Computed values

PBE predicts that ordered KAu4Sn0.5Ge1.5 (space group No. 42) has a density of states within about 0.4 eV of the Fermi level of 0.326 states/eV per atom.
optB86b-vdW predicts that V2Si3C5 (space group No. 156) has a density of states within about 0.4 eV of the Fermi level of 0.400 states/eV per atom, a spin polarisation near the Fermi level of 0.84 % and a largest spin moment on one atom of 0.019 μB.
LDA predicts that Pd (remark: doubtful) has a density of states within about 0.4 eV of the Fermi level of 1.579 states/eV per atom.
LDA gives a neutral Y vacancy in LiYGa4 (space group P-6m2) (36-atom cell) a density of states within about 0.4 eV of the Fermi level of 0.222 states/eV per atom.
rSCAN predicts that ordered Hf2.5Zr0.5N2 (space group No. 6) has a density of states within about 0.4 eV of the Fermi level of 0.314 states/eV per atom.
PBEsol predicts that Mn replacing Ni (site 3 of 3) in Fe2Co3Ni3 (space group No. 47) (16.7% Mn) has a density of states within about 0.4 eV of the Fermi level of 1.014 states/eV per atom, a spin polarisation near the Fermi level of -40.78 %, a net spin moment of the cell of 26.21 μB and a largest spin moment on one atom of 2.954 μB.
SCAN gives La2ScS3 (space group No. 71) a density of states within about 0.4 eV of the Fermi level of 0.527 states/eV per atom.
RPBE gives TaWMoAs3 (space group No. 6) a density of states within about 0.4 eV of the Fermi level of 0.461 states/eV per atom.
PBE predicts that a neutral Ge vacancy in Si2CGe (space group P-4m2) (32-atom cell) has a density of states within about 0.4 eV of the Fermi level of 0.144 states/eV per atom.
optB88-vdW predicts that Cl replacing B in ZrTaB2 (space group No. 166) (7.14% Cl) has a density of states within about 0.4 eV of the Fermi level of 0.278 states/eV per atom.
rev-vdW-DF2 gives Cl substituting for P in LiFeP (space group P4/nmm) (1 in 8) a density of states within about 0.4 eV of the Fermi level of 0.420 states/eV per atom.
rev-vdW-DF2 gives Nb3As (space group No. 223) a density of states within about 0.4 eV of the Fermi level of 0.741 states/eV per atom.